Computed values

LaNiCu2 [R3m] by r2SCAN -> Ni quadrupolar coupling magnitude 19.7 MHz, highest Ni NQR frequency 9.87 MHz
BaIr2Ga9 [P6/mmm] by r2SCAN -> elastic stiffness C11 171 GPa, elastic stiffness C12 84.8 GPa, elastic stiffness C13 44.8 GPa, elastic stiffness C33 128 GPa, elastic stiffness C44 54.6 GPa